First-principles data

amorphous InGaZnO4 (cooled at 270 K/ps), In atom (neighbours O at 2.06, 2.11, 2.16, 2.19 and 2.23 Å; nearest metal In at 3.22 Å; 4.35 Å from the defect) at an O vacancy (charge +1; the missing O was bonded to 3 In and 1 Ga; nearest metals In at 2.1 Å, In at 2.3 Å, Ga at 2.7 Å, In at 2.8 Å and In at 3.6 Å) | r2SCAN (remark: not checked against measurements; a learned potential made the glass; it may ionize in a larger cell; this method's Ga and In couplings were 30 to 70% too small in two measured radicals; the isotropic part lacks core polarization; this form is never the stable one in HSE06) | a_iso(¹¹⁵In): 162 MHz | ¹¹⁵In hyperfine coupling tensor principal component (smallest in magnitude): 161 MHz | ¹¹⁵In hyperfine coupling tensor principal component (intermediate in magnitude): 161 MHz | principal hyperfine parameter Aii of ¹¹⁵In (largest in magnitude): 165 MHz
amorphous multicomponent oxide with In, Ga and Zn cations in a mole ratio of 5:1:3, In atom (neighbours O at 2.11, 2.16, 2.17, 2.21 and 2.46 Å; nearest metal Zn at 3.02 Å; 2.11 Å from the defect) at an O vacancy (charge +1; the missing O was bonded to 3 In and 1 Zn; nearest metals Zn at 1.9 Å, In at 2.1 Å, In at 2.2 Å, In at 2.8 Å and Zn at 3.0 Å) | r2SCAN (remark: not checked against measurements; a learned potential made the glass; it may ionize in a larger cell; this method's Ga and In couplings were 30 to 70% too small in two measured radicals; the isotropic part lacks core polarization; this form is never the stable one in HSE06) | a_iso(¹¹⁵In): 1549 MHz | ¹¹⁵In hyperfine coupling tensor principal component (smallest in magnitude): 1511 MHz | ¹¹⁵In hyperfine coupling tensor principal component (intermediate in magnitude): 1513 MHz | principal hyperfine parameter Aii of ¹¹⁵In (largest in magnitude): 1622 MHz
amorphous In-Ga-Zn oxide (In:Ga:Zn = 1:2:1), metal with the most spin at an O vacancy (charge +1) | LAK on r²SCAN geometries (remark: not checked against measurements; a learned potential made the glass; the isotropic part lacks core polarization; such forms are almost never the stable ones; some sites may ionize in a larger cell) | isotropic ¹¹⁵In hyperfine coupling (mean over 8 sites where that is In): 4572 MHz | isotropic hyperfine coupling constant (hfcc) of indium-115, minimum for the 8 sites in which that atom is indium: 1390 MHz | Fermi-contact term of the ¹¹⁵In hyperfine interaction (highest value among 8 sites where that atom is In): 7212 MHz | scatter (1σ) of the isotropic ¹¹⁵In hyperfine coupling (over 8 sites where that is In): 1910 MHz
amorphous indium zinc oxide with an atomic In:Zn ratio of 1:3, In atom (neighbours O at 2.09, 2.13, 2.14, 2.16 and 2.22 Å; nearest metal Zn at 2.96 Å; 4.01 Å from the defect) at interstitial H (charge 0; as H on metal; nearest metals Zn at 1.7 Å, Zn at 2.0 Å, Zn at 2.2 Å, Zn at 2.7 Å and Zn at 2.8 Å) | r2SCAN (remark: a learned potential made the glass; the structure isn't a minimum in HSE06; this method's Ga and In couplings were 30 to 70% too small in two measured radicals; the isotropic part lacks core polarization; this form is never the stable one in HSE06) | a_iso(¹¹⁵In): -42.1 MHz | ¹¹⁵In hyperfine coupling tensor principal component (smallest in magnitude): -38.5 MHz | ¹¹⁵In hyperfine coupling tensor principal component (intermediate in magnitude): -43.8 MHz | principal hyperfine parameter Aii of ¹¹⁵In (largest in magnitude): -44.1 MHz
a-In2O3, In atom (neighbours O at 2.09, 2.14, 2.15 and 2.23 Å; nearest metal In at 3.17 Å; 1.87 Å from the defect) with the most spin in its sphere at an O vacancy (charge +1; the missing O was bonded to 3 In; nearest metals In at 1.9 Å, In at 2.0 Å, In at 2.9 Å, In at 3.6 Å and In at 3.7 Å) | r2SCAN (remark: not checked against measurements; a learned potential made the glass; it may ionize in a larger cell; this method's Ga and In couplings were 30 to 70% too small in two measured radicals; the isotropic part lacks core polarization; this form is never the stable one in HSE06) | a_iso(¹¹⁵In): 2247 MHz | ¹¹⁵In hyperfine coupling tensor principal component (smallest in magnitude): 2195 MHz | ¹¹⁵In hyperfine coupling tensor principal component (intermediate in magnitude): 2196 MHz | principal hyperfine parameter Aii of ¹¹⁵In (largest in magnitude): 2349 MHz
amorphous In-Ga-Zn oxide (In:Ga:Zn = 5:1:6), In atom (neighbours O at 2.05, 2.05 and 2.14 Å; nearest metal Zn at 3.34 Å; 1.96 Å from the defect) with the most spin in its sphere at an O vacancy holding one H (charge 0; as H on metal; the missing O was bonded to 2 In and 2 Zn; nearest metals In at 2.0 Å, Zn at 2.0 Å, In at 2.2 Å, Zn at 2.7 Å and Ga at 3.6 Å) | LAK on r²SCAN geometries (remark: not checked against measurements; a learned potential made the glass; the isotropic part lacks core polarization; this form is never the stable one in HSE06) | a_iso(¹¹⁵In): 4913 MHz | ¹¹⁵In hyperfine coupling tensor principal component (smallest in magnitude): 4791 MHz | ¹¹⁵In hyperfine coupling tensor principal component (intermediate in magnitude): 4793 MHz | principal hyperfine parameter Aii of ¹¹⁵In (largest in magnitude): 5157 MHz
amorphous multicomponent oxide with In, Ga and Zn cations in a mole ratio of 1:3:6, In atom (neighbours O at 2.08, 2.15, 2.17, 2.17 and 2.25 Å; nearest metal Zn at 3.04 Å; 5.01 Å from the defect) at an O vacancy (charge +1; the missing O was bonded to 1 In and 2 Zn; nearest metals In at 2.0 Å, Zn at 2.5 Å, Zn at 2.9 Å, Zn at 2.9 Å and Zn at 3.0 Å) | r2SCAN (remark: not checked against measurements; a learned potential made the glass; it may ionize in a larger cell; this method's Ga and In couplings were 30 to 70% too small in two measured radicals; the isotropic part lacks core polarization; this form is never the stable one in HSE06) | a_iso(¹¹⁵In): 266 MHz | ¹¹⁵In hyperfine coupling tensor principal component (smallest in magnitude): 260 MHz | ¹¹⁵In hyperfine coupling tensor principal component (intermediate in magnitude): 260 MHz | principal hyperfine parameter Aii of ¹¹⁵In (largest in magnitude): 279 MHz
amorphous indium gallium oxide with an atomic In:Ga ratio of 1:5, In atom (neighbours O at 2.09, 2.10, 2.18, 2.26 and 2.28 Å; nearest metal Ga at 2.92 Å; 2.17 Å from the defect) at an O vacancy (charge +1; the missing O was bonded to 1 In and 2 Ga; nearest metals Ga at 1.9 Å, In at 2.2 Å, Ga at 2.4 Å, Ga at 3.4 Å and Ga at 3.7 Å) | HSE06 on r²SCAN geometries (remark: not checked against measurements; a learned potential made the glass; this method's Ga and In couplings were 30 to 70% too small in two measured radicals; the isotropic part lacks core polarization; this form is never the stable one in HSE06) | a_iso(¹¹⁵In): 831 MHz | ¹¹⁵In hyperfine coupling tensor principal component (smallest in magnitude): 800 MHz | ¹¹⁵In hyperfine coupling tensor principal component (intermediate in magnitude): 803 MHz | principal hyperfine parameter Aii of ¹¹⁵In (largest in magnitude): 889 MHz
amorphous In-Ga-Zn oxide (In:Ga:Zn = 2:1:3), In atom (neighbours O at 2.09, 2.13, 2.15, 2.15 and 2.23 Å; nearest metal Zn at 3.01 Å; 4.16 Å from the defect) at an O vacancy (charge +1; the missing O was bonded to 2 In, 1 Ga and 1 Zn; nearest metals In at 2.4 Å, In at 2.4 Å, Zn at 2.5 Å, Ga at 2.7 Å and Ga at 3.2 Å) | HSE06 on r²SCAN geometries (remark: not checked against measurements; a learned potential made the glass; it may ionize in a larger cell; this method's Ga and In couplings were 30 to 70% too small in two measured radicals; the isotropic part lacks core polarization; this form is never the stable one in HSE06) | a_iso(¹¹⁵In): 57.5 MHz | ¹¹⁵In hyperfine coupling tensor principal component (smallest in magnitude): 55.7 MHz | ¹¹⁵In hyperfine coupling tensor principal component (intermediate in magnitude): 56.1 MHz | principal hyperfine parameter Aii of ¹¹⁵In (largest in magnitude): 60.8 MHz
amorphous indium gallium oxide with an atomic In:Ga ratio of 1:1, In atom (neighbours O at 2.04, 2.06, 2.13, 2.18 and 2.27 Å; nearest metal Ga at 3.01 Å; 5.11 Å from the defect) at an O vacancy (charge +1; the missing O was bonded to 2 In and 1 Ga; nearest metals In at 2.0 Å, Ga at 3.1 Å, In at 3.1 Å, Ga at 3.2 Å and Ga at 3.2 Å) | r2SCAN (remark: not checked against measurements; a learned potential made the glass; this method's Ga and In couplings were 30 to 70% too small in two measured radicals; the isotropic part lacks core polarization; this form is never the stable one in HSE06) | a_iso(¹¹⁵In): 137 MHz | ¹¹⁵In hyperfine coupling tensor principal component (smallest in magnitude): 134 MHz | ¹¹⁵In hyperfine coupling tensor principal component (intermediate in magnitude): 135 MHz | principal hyperfine parameter Aii of ¹¹⁵In (largest in magnitude): 143 MHz
amorphous multicomponent oxide with In, Ga and Zn cations in a mole ratio of 1:3:2, In atom (neighbours O at 2.07, 2.13, 2.16, 2.17 and 2.22 Å; nearest metal Ga at 2.97 Å; 5.39 Å from the defect) at an O vacancy holding one H (charge 0; as H on metal; the missing O was bonded to 2 Ga and 1 Zn; nearest metals Zn at 1.4 Å, Ga at 1.9 Å, Ga at 2.3 Å, Zn at 3.1 Å and Zn at 3.7 Å) | LAK on r²SCAN geometries (remark: not checked against measurements; a learned potential made the glass; the isotropic part lacks core polarization; this form is never the stable one in HSE06) | a_iso(¹¹⁵In): 34.4 MHz | ¹¹⁵In hyperfine coupling tensor principal component (smallest in magnitude): 31.9 MHz | ¹¹⁵In hyperfine coupling tensor principal component (intermediate in magnitude): 32.1 MHz | principal hyperfine parameter Aii of ¹¹⁵In (largest in magnitude): 39.1 MHz
amorphous In-Ga-Zn oxide (In:Ga:Zn = 1:1:2), In atom (neighbours O at 2.14, 2.16, 2.18, 2.21, 2.22 and 2.44 Å; nearest metal In at 3.20 Å; 5.08 Å from the defect) at an O vacancy (charge +1; the missing O was bonded to 2 In and 2 Zn; nearest metals Zn at 1.7 Å, In at 2.3 Å, In at 2.8 Å, Zn at 3.1 Å and Ga at 3.1 Å) | HSE06 on r²SCAN geometries (remark: not checked against measurements; a learned potential made the glass; it may ionize in a larger cell; this method's Ga and In couplings were 30 to 70% too small in two measured radicals; the isotropic part lacks core polarization; this form is never the stable one in HSE06) | a_iso(¹¹⁵In): 104 MHz | ¹¹⁵In hyperfine coupling tensor principal component (smallest in magnitude): 103 MHz | ¹¹⁵In hyperfine coupling tensor principal component (intermediate in magnitude): 103 MHz | principal hyperfine parameter Aii of ¹¹⁵In (largest in magnitude): 107 MHz
amorphous In-Ga oxide (In:Ga = 2:1), In atom (neighbours O at 2.09, 2.09, 2.13, 2.20, 2.37 and 2.38 Å; nearest metal Ga at 3.25 Å; 2.84 Å from the defect) at interstitial H (charge 0; as H on metal; nearest metals In at 2.1 Å, Ga at 2.7 Å, In at 2.8 Å, In at 3.2 Å and Ga at 3.2 Å) | r2SCAN (remark: a learned potential made the glass; the structure isn't a minimum in HSE06; this method's Ga and In couplings were 30 to 70% too small in two measured radicals; the isotropic part lacks core polarization; this form is never the stable one in HSE06) | a_iso(¹¹⁵In): -50.2 MHz | ¹¹⁵In hyperfine coupling tensor principal component (smallest in magnitude): -45.0 MHz | ¹¹⁵In hyperfine coupling tensor principal component (intermediate in magnitude): -52.3 MHz | principal hyperfine parameter Aii of ¹¹⁵In (largest in magnitude): -53.4 MHz
amorphous In-Ga-Zn oxide (In:Ga:Zn = 2:1:2), In atom (neighbours O at 2.04, 2.12, 2.13, 2.20 and 2.31 Å; nearest metal Zn at 3.18 Å; 4.33 Å from the defect) at interstitial H (charge 0; as H on metal; nearest metals Zn at 1.7 Å, Zn at 2.0 Å, In at 3.1 Å, Ga at 3.1 Å and Zn at 3.3 Å) | LAK on r²SCAN geometries (remark: a learned potential made the glass; the structure isn't a minimum in HSE06; the isotropic part lacks core polarization; this form is never the stable one in HSE06) | a_iso(¹¹⁵In): -59.3 MHz | ¹¹⁵In hyperfine coupling tensor principal component (smallest in magnitude): -56.1 MHz | ¹¹⁵In hyperfine coupling tensor principal component (intermediate in magnitude): -60.4 MHz | principal hyperfine parameter Aii of ¹¹⁵In (largest in magnitude): -61.6 MHz
amorphous indium zinc oxide with an atomic In:Zn ratio of 1:5, In atom (neighbours O at 2.06, 2.19, 2.21 and 2.28 Å; nearest metal Zn at 2.79 Å; 1.96 Å from the defect) with the most spin in its sphere at an O vacancy (charge +1; the missing O was bonded to 2 In and 2 Zn; nearest metals In at 2.0 Å, Zn at 2.1 Å, In at 2.5 Å, Zn at 2.6 Å and Zn at 3.4 Å) | LAK on r²SCAN geometries (remark: not checked against measurements; a learned potential made the glass; it may ionize in a larger cell; the isotropic part lacks core polarization; this form is never the stable one in HSE06) | a_iso(¹¹⁵In): 4050 MHz | ¹¹⁵In hyperfine coupling tensor principal component (smallest in magnitude): 3965 MHz | ¹¹⁵In hyperfine coupling tensor principal component (intermediate in magnitude): 3972 MHz | principal hyperfine parameter Aii of ¹¹⁵In (largest in magnitude): 4212 MHz
amorphous multicomponent oxide with In, Ga and Zn cations in a mole ratio of 2:3:1, In atom (neighbours O at 2.11, 2.12, 2.16, 2.16 and 2.21 Å; nearest metal Ga at 3.02 Å; 2.36 Å from the defect) at an O vacancy holding two H (charge +1; as H2; the missing O was bonded to 1 In, 2 Ga and 1 Zn; nearest metals Ga at 2.1 Å, Ga at 2.3 Å, In at 2.4 Å, Zn at 2.8 Å and Ga at 3.4 Å) | HSE06 on r²SCAN geometries (remark: not checked against measurements; a learned potential made the glass; this method's Ga and In couplings were 30 to 70% too small in two measured radicals; the isotropic part lacks core polarization; this form is never the stable one in HSE06) | a_iso(¹¹⁵In): 517 MHz | ¹¹⁵In hyperfine coupling tensor principal component (smallest in magnitude): 493 MHz | ¹¹⁵In hyperfine coupling tensor principal component (intermediate in magnitude): 494 MHz | principal hyperfine parameter Aii of ¹¹⁵In (largest in magnitude): 565 MHz
amorphous multicomponent oxide with In, Ga and Zn cations in a mole ratio of 2:1:1, In atom (neighbours O at 2.06, 2.07, 2.09, 2.15 and 2.19 Å; nearest metal In at 3.08 Å; 4.14 Å from the defect) at an O vacancy holding one H (charge 0; as H on metal; the missing O was bonded to 1 In, 1 Ga and 1 Zn; nearest metals Zn at 2.0 Å, Ga at 2.2 Å, In at 2.2 Å, Ga at 3.0 Å and Zn at 3.5 Å) | HSE06 on r²SCAN geometries (remark: not checked against measurements; a learned potential made the glass; the structure isn't a minimum in HSE06; it may ionize in a larger cell; this method's Ga and In couplings were 30 to 70% too small in two measured radicals; the isotropic part lacks core polarization; this form is never the stable one in HSE06) | a_iso(¹¹⁵In): 67.8 MHz | ¹¹⁵In hyperfine coupling tensor principal component (smallest in magnitude): 65.2 MHz | ¹¹⁵In hyperfine coupling tensor principal component (intermediate in magnitude): 65.5 MHz | principal hyperfine parameter Aii of ¹¹⁵In (largest in magnitude): 72.7 MHz
amorphous In-Ga-Zn oxide (In:Ga:Zn = 4:2:3), In atom (neighbours O at 2.08, 2.15, 2.16, 2.22 and 2.25 Å; nearest metal In at 3.00 Å; 2.14 Å from the defect) at an O vacancy (charge +1; the missing O was bonded to 3 In; nearest metals In at 2.1 Å, In at 2.1 Å, In at 2.5 Å, Zn at 2.9 Å and In at 3.3 Å) | r2SCAN (remark: not checked against measurements; a learned potential made the glass; it may ionize in a larger cell; this method's Ga and In couplings were 30 to 70% too small in two measured radicals; the isotropic part lacks core polarization; this form is never the stable one in HSE06) | a_iso(¹¹⁵In): 1003 MHz | ¹¹⁵In hyperfine coupling tensor principal component (smallest in magnitude): 963 MHz | ¹¹⁵In hyperfine coupling tensor principal component (intermediate in magnitude): 967 MHz | principal hyperfine parameter Aii of ¹¹⁵In (largest in magnitude): 1078 MHz
amorphous In-Ga-Zn oxide (In:Ga:Zn = 3:2:1), In atom (neighbours O at 2.15, 2.18, 2.24, 2.24, 2.24 and 2.27 Å; nearest metal Ga at 3.16 Å; 5.03 Å from the defect) at an O vacancy holding one H (charge 0; as H on metal; the missing O was bonded to 1 In, 2 Ga and 1 Zn; nearest metals In at 1.8 Å, Ga at 2.0 Å, Zn at 2.2 Å, Ga at 2.5 Å and Ga at 3.5 Å) | r2SCAN (remark: not checked against measurements; a learned potential made the glass; it may ionize in a larger cell; this method's Ga and In couplings were 30 to 70% too small in two measured radicals; the isotropic part lacks core polarization; this form is never the stable one in HSE06) | a_iso(¹¹⁵In): 84.8 MHz | ¹¹⁵In hyperfine coupling tensor principal component (smallest in magnitude): 82.5 MHz | ¹¹⁵In hyperfine coupling tensor principal component (intermediate in magnitude): 82.8 MHz | principal hyperfine parameter Aii of ¹¹⁵In (largest in magnitude): 89.1 MHz
amorphous In-Zn oxide (In:Zn = 5:1), In atom (neighbours O at 2.05, 2.09, 2.15, 2.22 and 2.23 Å; nearest metal In at 3.13 Å; 3.96 Å from the defect) at an O vacancy (charge +1; the missing O was bonded to 2 In and 1 Zn; nearest metals In at 1.6 Å, Zn at 2.1 Å, In at 2.5 Å, In at 2.6 Å and Zn at 2.7 Å) | HSE06 on r²SCAN geometries (remark: not checked against measurements; a learned potential made the glass; it may ionize in a larger cell; this method's Ga and In couplings were 30 to 70% too small in two measured radicals; the isotropic part lacks core polarization; this form is never the stable one in HSE06) | a_iso(¹¹⁵In): 91.0 MHz | ¹¹⁵In hyperfine coupling tensor principal component (smallest in magnitude): 88.0 MHz | ¹¹⁵In hyperfine coupling tensor principal component (intermediate in magnitude): 89.0 MHz | principal hyperfine parameter Aii of ¹¹⁵In (largest in magnitude): 96.0 MHz
amorphous In-Zn oxide (In:Zn = 1:2), In atom (neighbours O at 2.18, 2.21, 2.24 and 2.36 Å; H at 2.04 Å; nearest metal Zn at 2.98 Å; 2.04 Å from the defect) with the most spin in its sphere at an O vacancy holding one H (charge 0; as H on metal; the missing O was bonded to 1 In and 2 Zn; nearest metals Zn at 1.8 Å, Zn at 2.0 Å, In at 2.1 Å, In at 3.2 Å and Zn at 3.3 Å) | r2SCAN (remark: not checked against measurements; a learned potential made the glass; it may ionize in a larger cell; this method's Ga and In couplings were 30 to 70% too small in two measured radicals; the isotropic part lacks core polarization; this form is never the stable one in HSE06) | a_iso(¹¹⁵In): 2305 MHz | ¹¹⁵In hyperfine coupling tensor principal component (smallest in magnitude): 2259 MHz | ¹¹⁵In hyperfine coupling tensor principal component (intermediate in magnitude): 2265 MHz | principal hyperfine parameter Aii of ¹¹⁵In (largest in magnitude): 2392 MHz
amorphous multicomponent oxide with In, Ga and Zn cations in a mole ratio of 1:4:1, In atom (neighbours O at 2.05, 2.05, 2.16, 2.19, 2.20 and 2.56 Å; nearest metal Ga at 3.02 Å; 4.53 Å from the defect) at an O vacancy (charge +1; the missing O was bonded to 2 Ga; nearest metals Ga at 1.9 Å, Ga at 2.4 Å, Zn at 2.7 Å, Ga at 2.9 Å and Zn at 3.0 Å) | HSE06 on r²SCAN geometries (remark: not checked against measurements; a learned potential made the glass; this method's Ga and In couplings were 30 to 70% too small in two measured radicals; the isotropic part lacks core polarization; this form is never the stable one in HSE06) | a_iso(¹¹⁵In): 98.0 MHz | ¹¹⁵In hyperfine coupling tensor principal component (smallest in magnitude): 96.0 MHz | ¹¹⁵In hyperfine coupling tensor principal component (intermediate in magnitude): 97.0 MHz | principal hyperfine parameter Aii of ¹¹⁵In (largest in magnitude): 100 MHz
amorphous indium zinc oxide with an atomic In:Zn ratio of 2:1, In atom (neighbours O at 2.02, 2.06, 2.07 and 2.09 Å; nearest metal Zn at 3.16 Å; 2.63 Å from the defect) at an O vacancy (charge +1; the missing O was bonded to 2 In and 2 Zn; nearest metals In at 1.8 Å, Zn at 2.3 Å, Zn at 2.6 Å, In at 2.6 Å and Zn at 3.3 Å) | LAK on r²SCAN geometries (remark: not checked against measurements; a learned potential made the glass; it may ionize in a larger cell; the isotropic part lacks core polarization; this form is never the stable one in HSE06) | a_iso(¹¹⁵In): -37.0 MHz | ¹¹⁵In hyperfine coupling tensor principal component (smallest in magnitude): -34.5 MHz | ¹¹⁵In hyperfine coupling tensor principal component (intermediate in magnitude): -35.9 MHz | principal hyperfine parameter Aii of ¹¹⁵In (largest in magnitude): -40.5 MHz
amorphous indium zinc oxide with an atomic In:Zn ratio of 1:1, In atom (neighbours O at 2.06, 2.08 and 2.23 Å; nearest metal In at 3.13 Å; 1.88 Å from the defect) with the most spin in its sphere at an O vacancy (charge +1; the missing O was bonded to 3 In; nearest metals In at 1.9 Å, In at 2.1 Å, In at 2.7 Å, Zn at 3.0 Å and Zn at 3.3 Å) | HSE06 on r²SCAN geometries (remark: not checked against measurements; a learned potential made the glass; this method's Ga and In couplings were 30 to 70% too small in two measured radicals; the isotropic part lacks core polarization; this form is never the stable one in HSE06) | a_iso(¹¹⁵In): 2161 MHz | ¹¹⁵In hyperfine coupling tensor principal component (smallest in magnitude): 2075 MHz | ¹¹⁵In hyperfine coupling tensor principal component (intermediate in magnitude): 2084 MHz | principal hyperfine parameter Aii of ¹¹⁵In (largest in magnitude): 2324 MHz
amorphous multicomponent oxide with In, Ga and Zn cations in a mole ratio of 3:1:1, In atom (neighbours O at 2.10, 2.12, 2.28 and 2.30 Å; nearest metal Ga at 3.22 Å; 2.1 Å from the defect) with the most spin in its sphere at an O vacancy (charge +1; the missing O was bonded to 4 In; nearest metals In at 2.1 Å, In at 2.2 Å, In at 2.6 Å, In at 2.6 Å and In at 3.7 Å) | r2SCAN (remark: not checked against measurements; a learned potential made the glass; the structure isn't a minimum in HSE06; it may ionize in a larger cell; this method's Ga and In couplings were 30 to 70% too small in two measured radicals; the isotropic part lacks core polarization; this form is never the stable one in HSE06) | a_iso(¹¹⁵In): 2393 MHz | ¹¹⁵In hyperfine coupling tensor principal component (smallest in magnitude): 2339 MHz | ¹¹⁵In hyperfine coupling tensor principal component (intermediate in magnitude): 2346 MHz | principal hyperfine parameter Aii of ¹¹⁵In (largest in magnitude): 2492 MHz